| formula | case | method | remark | result |
|---|---|---|---|---|
| (2×1)-reconstructed Si(100) surface with each dimer atom capped by one H | N atom (in C6H18N3Sn; bonded to 2 C and Sn; one of 3 alike) of reacted Sn(NMe2)4 (split into C6H18N3Sn (on Si) and C2H6N (on Si)), coverage = 0.85/nm2 | HSE06 ΔSCF on r2SCAN+rVV10 geometries | not checked against measurements; other products may be lower | core-level N 1s binding-energy shift (relative to N bonded to 2 C and Sn in gaseous Sn(NMe2)4) -1.12 eV |
| Al0.25Ga0.75N capped with Si3N4 on its polar surfaces | N atom (bonded to 3 Si at 1.68 to 1.82 Å; 2.8 Å from the defect's centre; 5.1 Å into the amorphous Si3N4 from the interface at the metal face (0001) of Al0.25Ga0.75N) at an N dangling bond (backed by two Si) (charge -1; 3.2 Å into the amorphous Si3N4 from the interface at the metal face (0001) of Al0.25Ga0.75N) in a stack | PBEsol ΔSCF on HSE06 geometries | atoms' shifts narrowly missed their lab check; one small model of the interface; the defect has rebonded away from its first site | core-level N 1s binding-energy shift (relative to the same atom without the defect) -0.29 eV; initial-state part of the N 1s shift (relative to the same atom without the defect) -0.33 eV; final-state (screening) part of the N 1s shift (relative to the same atom without the defect) 0.04 eV |
| α-cristobalite SiO2(101) surface with 4.9 single silanol groups per nm² | N atom (in C16H42N4Zr; bonded to 2 C and Zr; one of 2 alike) of reacted Zr(NEt2)4 (turned into C16H42N4Zr (with H2 from the slab, on O)), coverage = 0.61/nm2 | HSE06 ΔSCF on r2SCAN+rVV10 geometries | not checked against measurements; other products may be lower | core-level N 1s binding-energy shift (relative to N bonded to 2 C and Zr in gaseous Zr(NEt2)4) 0.87 eV |
| adsorbate-free CoSi2(111) cut to expose an intact Si-Co-Si sandwich layer | N atom (bonded to 2 H and N) of intact adsorbed N2H4, coverage = 0.91/nm2 | r2SCAN ΔSCF on r2SCAN+rVV10 geometries | not checked against measurements | core-level N 1s binding-energy shift (relative to N bonded to 2 H and N in gaseous N2H4, after adding the adsorbate-free surface's work function) -0.82 eV; initial-state part of the N 1s shift (relative to N bonded to 2 H and N in gaseous N2H4, after adding the adsorbate-free surface's work function) 2.22 eV; final-state (screening) part of the N 1s shift (relative to N bonded to 2 H and N in gaseous N2H4, after adding the adsorbate-free surface's work function) -3.04 eV |
| beta-silicon nitride | S dopant on a N site, charge -3, on the N site with 3 Si at 1.73 to 1.74 Å, atom: N with 3 Si at 1.70 to 1.98 Å, 2.9 Å from the defect | r2SCAN ΔSCF | such values missed their lab check | core-level N 1s binding-energy shift (relative to the same site in the perfect crystal) -2.54 eV; core-level N 1s binding-energy shift (relative to the mean over N's sites in the perfect crystal) -2.43 eV; initial-state part of the N 1s shift (relative to the same site in the perfect crystal) -2.19 eV; final-state (screening) part of the N 1s shift (relative to the same site in the perfect crystal) -0.35 eV |
| bare α-Al2O3 (0001) substrate | N atom (in C8H24N4Ta; bonded to 2 C and Ta; one of 2 alike) of reacted Ta(NMe2)5 (split into C8H24N4Ta (on Al and O) and C2H6N (on Al)), coverage = 0.73/nm2 | PBEsol ΔSCF on r2SCAN+rVV10 geometries | not checked against measurements; other products may be lower | core-level N 1s binding-energy shift (relative to N bonded to 2 C and Ta in gaseous Ta(NMe2)5, the mean over its unlike such atoms) 1.01 eV |
| GaN (gallium nitride) | H interstitial, charge -1, atom: N with 4 Ga at 1.91 to 1.97 Å, 2.4 Å from the defect | PBEsol ΔSCF on r2SCAN geometries | such values missed their lab check | core-level N 1s binding-energy shift (relative to the perfect crystal) -0.78 eV |
| GaN capped with Si3N4 on its polar surfaces | N atom (bonded to 3 Si at 1.74 to 1.78 Å; 2.9 Å from the defect's centre; 4.2 Å into the amorphous Si3N4 from the interface at the Ga face (0001) of GaN) at an N vacancy (charge 0; spin moment 1 μB; 5.1 Å into the amorphous Si3N4 from the interface at the Ga face (0001) of GaN) in a stack | HSE06 ΔSCF | atoms' shifts narrowly missed their lab check; one small model of the interface; the mean of any spin-split line; includes a wider rearrangement of the stack; atoms move off their sites; includes this model's interface dipole | core-level N 1s binding-energy shift (relative to the mean line inside the GaN without the defect) 0.05 eV |
| non-crystalline HfO2 carrying 6.7 OH per nm² of surface | N atom (in C6H18HfN3; bonded to 2 C and Hf, and to Hf of the surface) of the adsorbed product of the step O-H* + Hf(NMe2)4 → O-Hf(NMe2)3* + HNMe2, coverage = 0.84/nm2 | PBEsol ΔSCF on r2SCAN+rVV10 geometries | not checked against measurements; one small patch, and a learned potential made the glass; the product may have lower forms | core-level N 1s binding-energy shift (relative to N bonded to 2 C and Hf in gaseous Hf(NMe2)4) -0.64 eV |
| (2×2)-O_hcp/Ru(0001) at θ_O = 0.25 | N atom (in C3H9AlN; bonded to 3 C and Al) of reacted AlH3(NMe3) (split into C3H11AlN (on O and Ru) and H (on Ru)), coverage = 0.99/nm2 | RPBE ΔSCF on r2SCAN+rVV10 geometries | not checked against measurements; other products may be lower; the hole is probably overscreened in this small cell | core-level N 1s binding-energy shift (relative to N bonded to 3 C and Al in gaseous AlH3(NMe3), after adding the adsorbate-free surface's work function) 0.28 eV |
| AlN (aluminum nitride) | O interstitial, charge 0, atom: N with 1 O at 1.47 Å and 3 Al at 1.84 to 2.00 Å, 1.5 Å from the defect | HSE06 ΔSCF on r2SCAN geometries | such values missed their lab check | core-level N 1s binding-energy shift (relative to the perfect crystal) 1.45 eV |
| sinoite (disilicon dinitride oxide) | Bi dopant on a Si site, charge +1, atom: N with 2 Si at 1.73 Å and 1 Bi at 2.03 Å, 2.0 Å from the defect | r2SCAN ΔSCF | such values missed their lab check | core-level N 1s binding-energy shift (relative to the perfect crystal) 0.84 eV; initial-state part of the N 1s shift (relative to the perfect crystal) 1.62 eV; final-state (screening) part of the N 1s shift (relative to the perfect crystal) -0.78 eV |
| hydroxylated monoclinic ZrO2(-111), with 4.5 bridging OH per nm² | N atom (in C6H18N3O3Zr; bonded to 2 C and Zr) of the adsorbed product of the step O-Zr(NMe2)3* + O3 → O-Zr(NMe2)2(NMeCH2-OOOH)* (earlier: Zr(NMe2)4 binds at O-H and loses NMe2 as HNMe2), coverage 0.75 per nm² | r2SCAN ΔSCF on r2SCAN+rVV10 geometries | not checked against measurements; the product may have lower forms | core-level N 1s binding-energy shift (relative to N bonded to 2 C and Zr in gaseous Zr(NMe2)4) -0.49 eV; initial-state part of the N 1s shift (relative to N bonded to 2 C and Zr in gaseous Zr(NMe2)4) 0.42 eV; final-state (screening) part of the N 1s shift (relative to N bonded to 2 C and Zr in gaseous Zr(NMe2)4) -0.91 eV |
| hydroxylated anatase TiO2(001) at a terminal OH coverage of 4.7 nm⁻² | N atom (in C11H24HfN3; bonded to 2 C and Hf; N-C 1.44 to 1.45 Å, N-Hf 2.01 Å) of reacted HfCp(NMe2)3 (turned into C11H24HfN3 (with H from the slab, on O)), coverage = 0.78/nm2 | r2SCAN ΔSCF on r2SCAN+rVV10 geometries | not checked against measurements; the real surface's full reconstruction is left out; other products may be lower | core-level N 1s binding-energy shift (relative to N bonded to 2 C and Hf in gaseous HfCp(NMe2)3) -0.27 eV; initial-state part of the N 1s shift (relative to N bonded to 2 C and Hf in gaseous HfCp(NMe2)3) 0.78 eV; final-state (screening) part of the N 1s shift (relative to N bonded to 2 C and Hf in gaseous HfCp(NMe2)3) -1.05 eV |
| (111) surface of iridium with 25% of its fcc hollows occupied by oxygen in a 2×2 superstructure | N atom (bonded to H, N and C; donating an H bond to O) of intact adsorbed benzotriazole, coverage = 0.98/nm2 | PBEsol ΔSCF on r2SCAN+rVV10 geometries | not checked against measurements | core-level N 1s binding-energy shift (relative to N bonded to H, C and N in gaseous benzotriazole, after adding the adsorbate-free surface's work function) -0.77 eV |
| clean Co(0001) | N atom (bonded to 2 H and C, and to Co of the surface) of intact adsorbed aniline, coverage = 1.19/nm2 | RPBE ΔSCF on r2SCAN+rVV10 geometries | not checked against measurements | core-level N 1s binding-energy shift (relative to N bonded to 2 H and C in gaseous aniline, after adding the adsorbate-free surface's work function) -0.05 eV |